At the DFT (r2SCAN) level, the (111) surface of Gd2Ti2O7 [Fd-3m] shows a surface energy of 1.25 J/m².
At the r2SCAN+U level, a LiNi₃AlO₅(010) slab [Cm, no. 8] shows a surface energy of 1.00 J/m².
At the r2SCAN+rVV10 level, a Cu₁₆Cd₇Sn₈WTe₁₆S₁₆(111̄) slab [Cm, no. 8] (remark: perhaps lowered by a distortion) shows a surface energy of 0.49 J/m².
According to DFT (PBEsol), a Sc₆TcPd₅(010) slab [Cmmm, no. 65] has a surface energy of 1.31 J/m².
According to DFT (r2SCAN), the (102) surface of ZrCuGe2 [P4/nmm] has a surface energy of 1.49 J/m².
At the DFT (r2SCAN) level, a ScNiCu(031) slab [Imma, no. 74] (treated as non-magnetic) shows a surface energy of 1.87 J/m².
At the r2SCAN+rVV10 level, a CsLaCdTe₃(041) slab [Cmcm, no. 63] shows a surface energy of 0.37 J/m².
At the r2SCAN+U level, a Nd₃FeO₆(110) slab [Cmc2₁, no. 36] shows a surface energy of 1.02 J/m².
According to r2SCAN+U, a ZnFeCrO₄ spinel(101) slab [Imma, no. 74] has a surface energy of 1.62 J/m².
At the DFT (r2SCAN) level, a Pd₄AuB(111) slab [C2/c, no. 15] shows a surface energy of 1.47 J/m².
According to DFT (r2SCAN), a FeCo₇(100) slab [Im3̄m, no. 229] has a surface energy of 2.72 J/m².
At the DFT (r2SCAN) level, a TiVC(310) slab [I4̄2d, no. 122] shows a surface energy of 2.69 J/m².
At the DFT (r2SCAN) level, a Tb₅NiPb₃(0001) slab [P6₃/mcm, no. 193] (treated as non-magnetic) (remark: perhaps lowered by a distortion) shows a surface energy of 1.02 J/m².
At the r2SCAN+rVV10 level, a NbTe₃(101) slab [P2₁/m, no. 11] shows a surface energy of 0.13 J/m².
According to r2SCAN+rVV10, a δ-CaTeO₃(001) slab has a surface energy of 0.19 J/m².
According to DFT (r2SCAN), an AgInMo₂O₈(061) slab [C2, no. 5] has a surface energy of 0.48 J/m².